DFT results

Q: What does PBEsol give for a Cd dopant on a Ga site (site 1 of 2) in rhombohedral Al$_6$Ga$_3$Ag$_2$ (No. 166) (1 in every 12 substituted)?
A: The near-Fermi-level density of states (DOS, window half-width ≈ 0.4 eV) is 0.351 states/eV per atom.

Task: estimate the HSE06 result for a Ni dopant on a Cu site in cubic InCu$_4$Sc (No. 216) (1 in every 16 substituted).
Answer: near-Fermi-level density of states (DOS, window half-width ≈ 0.4 eV) 0.291 states/eV per atom

Task: estimate the r2SCAN result for a neutral Cu monovacancy (14-fold site) in tetragonal Cu$_4$RhMg$_5$ (No. 123) (40 atoms/cell).
Answer: near-Fermi-level density of states (DOS, window half-width ≈ 0.4 eV) 0.306 states/eV per atom

Q: What does rev-vdW-DF2 give for Mg4CuGa (I422)?
A: The near-Fermi-level density of states (DOS, window half-width ≈ 0.4 eV) is 0.374 states/eV per atom.

Q: What does LDA give for Ca substituting for La in La3TiBi5 (P63/mcm) (1 in 12)?
A: The near-Fermi-level density of states (DOS, window half-width ≈ 0.4 eV) is 0.398 states/eV per atom.

Task: estimate the r2SCAN result for a neutral Cu vacancy in NbRh2Cu (P4/mmm) (32-atom cell).
Answer: near-Fermi-level density of states (DOS, window half-width ≈ 0.4 eV) 0.278 states/eV per atom

Q: What does HSE06 give for CaScTiPt2 (I-4m2)?
A: The near-Fermi-level density of states (DOS, window half-width ≈ 0.4 eV) is 0.608 states/eV per atom.

Task: estimate the LDA result for a Pb dopant on an In site in rhombohedral ordered Ag$_3$In$_{0.5}$Al$_{0.5}$ (No. 148) (1 in every 4 substituted).
Answer: near-Fermi-level density of states (DOS, window half-width ≈ 0.4 eV) 0.276 states/eV per atom

Task: estimate the r²SCAN+D3(BJ) result for tetragonal RuIr$_2$TaSi$_2$ (No. 107) (remark: doubtful: the average over energy may be far from the value at the Fermi level itself, and can even change the other way).
Answer: near-Fermi-level density of states (DOS, window half-width ≈ 0.4 eV) 0.245 states/eV per atom

Q: What does r2SCAN give for rhombohedral Y$_8$BTe$_4$S$_3$ (No. 166)?
A: The near-Fermi-level density of states (DOS, window half-width ≈ 0.4 eV) is 0.318 states/eV per atom.

Task: estimate the mBEEF result for orthorhombic NbTi$_2$ScC$_4$ (No. 74).
Answer: near-Fermi-level density of states (DOS, window half-width ≈ 0.4 eV) 0.157 states/eV per atom

Task: estimate the r2SCAN result for a S dopant on a Te site in trigonal AuPt$_2$Te$_3$ (No. 164) (1 in every 18 substituted).
Answer: near-Fermi-level density of states (DOS, window half-width ≈ 0.4 eV) 0.364 states/eV per atom